BiSbSe3, 2D sheet, +2% in-plane biaxial strain
functional: MACE-MPA-0 (machine-learned potential)
energy relative to the unstrained cell: 4.972 meV/atom
mean in-plane stress, positive in tension: 1.295 N/m

ordered In0.625Al0.375N [No. 156], -1.6% (0001) biaxial strain
functional: DFT-PBE
energy relative to the unstrained cell: 6.760 meV/atom
mean in-plane stress, positive in tension: -4.688 GPa